Computed values

Crystal & Space group & System & Functional & Remark & Result \\
\hline
reaction Zr(CH3O)(MeCp)(CH3)* → Zr(MeCp)(CH3)* + CH3O* on Si-terminated ZrSi2(021) (axes c < a < b) & - & - & harmonic transition-state theory on RPBE//rev-vdW-DF2 & - & log10 of the forward rate constant in s⁻¹ (200 °C) 7.9; log10 of the forward rate constant in s⁻¹ (300 °C) 8.8; log10 of the forward rate constant in s⁻¹ (400 °C) 9.4; log10 of the backward rate constant in s⁻¹ (300 °C, per site at unit coverages) 5.3 \\
cleavage of SiH$_2$Cl$_2$* into SiHCl$_2$* and H* on the (111) face of Ni/Si-terminated NiSi predosed with 1.3 iPr-amd per square nanometre & - & 1.54 nm² cell, iPr-amd: N,N'-diisopropylacetamidinate & optB88-vdW//rev-vdW-DF2 & the same calculation in rev-vdW-DF2 missed its lab check on clean surfaces' barriers; the saddle is mainly another motion than the bond's breaking & activation barrier from the adsorbed reactant 0.22 eV; reverse activation barrier from the separately adsorbed products 1.24 eV; energy of the transition state relative to the gas-phase reactant -0.45 eV \\
anatase (TiO$_2$) & - & N dopant on an O site, net spin 1 μB at charge +6 and 0 μB at charge +5, in a metastable form at charge +5 & HSE06 & it has rearranged away from the named sites; one charge is never the lowest (negative U); an unsure charge correction; such values missed their lab check & relaxation energy (charge +6, from the geometry of charge +5) 1.67 eV; Huang Rhys factor (charge +6, from the geometry of charge +5) 49; effective phonon energy (charge +6, along the +6/+5 configuration coordinate) 30 meV; relaxation energy (charge +5, from the geometry of charge +6) 1.84 eV; Huang Rhys factor (charge +5, from the geometry of charge +6) 45; effective phonon energy (charge +5, along the +6/+5 configuration coordinate) 37 meV \\
wurtzite-structure AlN with 8.33% of its cation sites occupied by Y & - & (0001) film at -2% biaxial strain, one quasi-random Al44Y4N48 cell, uniform polarization reversal through the layered hexagonal structure & LDA & not checked against measurements & switching barrier 540.8 meV per formula unit; energy of the reversed state relative to the start, with the dopants left in place 0.6 meV per formula unit \\
zinc-blende GaP & F-43m & interstitial Ga, net spin 1 μB at charge 0 and 0 μB at charge -1 & r²SCAN & one charge is never the lowest (negative U); other motions may carry the capture; the carrier moves to other atoms on the way, and a lower barrier may exist; such barriers missed their lab check, and real ones can be far lower & Marcus capture barrier (hole capture at charge -1) 1.26 eV \\
BAs & F$\bar{4}$3m & under a constant hydrostatic pressure of 8 GPa, in tension along [100], other stresses relaxed, stress and strain counted from the hydrostatic state & r²SCAN & - & stiffness of the softest long-wavelength acoustic wave (at 27.5% tensile strain) 7.8 GPa \\
clean (0001) surface of ruthenium & - & C atom (bonded to H, 2 C and Ni; one of 4 alike) of intact adsorbed NiCp2, coverage 0.99 per nm² & r²SCAN ΔSCF on r²SCAN+rVV10 geometries & not checked against measurements; partly dissociated, with a bond stretched by over 18% & core-level C 1s binding-energy shift (relative to C bonded to 4 H in gaseous CH4, after adding the adsorbate-free surface's work function) -1.58 eV; initial-state part of the C 1s shift (relative to C bonded to 4 H in gaseous CH4, after adding the adsorbate-free surface's work function) 2.40 eV; final-state (screening) part of the C 1s shift (relative to C bonded to 4 H in gaseous CH4, after adding the adsorbate-free surface's work function) -3.98 eV \\
BN & F-43m & C on N's site next to Mg on B's site, charge +1, spin 1/2, about C1 symmetry, nucleus: N with 3 B at 1.50 to 1.52 Å and 1 Mg at 1.86 Å, 2.91 Å from the atom with the most spin & HSE06 & probably depends on the cell's size & net p spin on the atom (in its PAW sphere) 0.049 electrons \\
4H-SiC(000-1), with one H on each top C atom, after adsorbing 6.1 HF per nm² & - & removal of one surface atom as CF4(g), 0.98 nm² cell & r²SCAN+rVV10 & not checked against measurements; a rebuilt layer, which a real surface needn't reach; an upper bound; on the hexagonally stacked one of this polytype's two terraces & removal energy (at the easiest site found, with any ligands taken from the surface) 10.39 eV \\
β-Si3N4(10-10) with 4.5 NH2 and 4.5 NH per nm² & - & band of the rock of NH2 bonded to Si (4 modes per cell) at the reacting site before the step N-H* + Hf(NMe2)4 → N-Hf(NMe2)3* + HNMe2, 1.3 nm² cell & r²SCAN+rVV10 & such values missed their lab check in r2SCAN+rVV10 & harmonic wavenumber of the band's lowest mode 927 cm-1; harmonic wavenumber of the band's highest mode 938 cm-1 \\
a 6-layer stack of InSe in AbbA BccB CaaC AbbA BccB CaaC stacking & - & sites lettered from the bottom, anions in capitals & rev-vdW-DF2 & not checked against measurements; sensitive to the choice of valence shells & interlayer binding energy (per interface) 15.87 meV/Å² \\
C_O with added H near the a-Al$_2$O$_3$/a-InGaZnO$_4$ interface & - & 0.1 Å into the amorphous InGaZnO4 from interface 2 & HSE06 & one site in one model; its depth differs with its charge & net spin moment (charge state +4) 1 μB; largest Hirshfeld spin of one atom, on C (charge state +4) 0.32 μB \\
ZrC & Fm$\bar{3}$m & Ti diffusion via vacancies, on Zr's site, paired with a vacancy of Zr & RPBE on r²SCAN geometries & not checked against measurements; a lower path may be missing; activation energies built on it missed their lab check & migration barrier (in all three dimensions) 5.04 eV; top of the highest hop in which the guest moves (above the lowest guest-vacancy pair) 4.69 eV \\
indium gallium oxide (amorphous, 1 In per 5 Ga) & - & O atom (neighbours Ga at 1.86 Å (which has 4 O), Ga at 1.92 Å (5 O), In at 2.12 Å (5 O); 3.59 Å from the defect) at an O vacancy (charge 0; the missing O was bonded to 1 In and 2 Ga; nearest metals Ga at 1.5 Å, In at 1.8 Å, Ga at 2.3 Å, Ga at 3.2 Å and Ga at 3.4 Å) & r²SCAN & such values missed their lab check; a learned potential made the glass; the sign means little, as η is near 1 & quadrupole coupling C_Q of ¹⁷O -2.90 MHz; field-gradient asymmetry η 0.96 \\
hydroxylated (101) face of α-cristobalite SiO$_2$ with 4.9 OH nm⁻² present as single silanols & - & band of the O-H stretch of hydrogen-bonded OH bonded to Ta (one mode per cell) at the reacting site after the step Ta-O-H* + HfCl4 → Ta-O-HfCl3* + HCl (earlier: TaCl5 binds at O-H and loses Cl as HCl, then H2O replaces the grafted group's Cl with OH, releasing HCl (four times)), 1.6 nm² cell & rev-vdW-DF2 & not checked against measurements; the product may have lower forms & infrared intensity (per cell, field normal to the surface) 100 km/mol \\
Ge & Fd$\bar{3}$m & Co_Ge at the perfect screw dislocation, Burgers vector 1/2⟨110⟩, line along ⟨110⟩, core structure: glide set, reconstructed with a double period, one defect per 16.1 Å of line & r²SCAN & - & distance from Co to its nearest atom (in the bulk, charge -2) 2.32 Å; Löwdin charge of Co (in the bulk, charge -2) 0.74 e; Hirshfeld moment of Co (in the bulk, charge -2) 1.98 μB \\